DFT results

We ran r2SCAN on Y2CuSn4 (Amm2) and found that its D(E_F) is 0.29 per eV per atom.
When Mg10In6Ga (P-31m) is calculated with r2SCAN, the unscreened plasma frequency is 5.64 eV, the Fermi velocity v_F (rms) is 8.21 ×10⁵ m/s, the interconnect figure of merit ρλ is 13.6 ×10⁻¹⁶ Ω m², the min. plasma freq. is 5.60 eV, the ħω_p (max) is 5.72 eV and the ρ_0λ along the best axis is 13.4 ×10⁻¹⁶ Ω m².
We ran r2SCAN on Au₃La₂Si₄Zn (P4̄m2) and found that its ρλ along the worst axis is 48.9 ×10⁻¹⁶ Ω m².
We ran HSE06 on O₄ScW (Cmmm) and found that its theoretical minimum direct energy gap is 2.03 eV.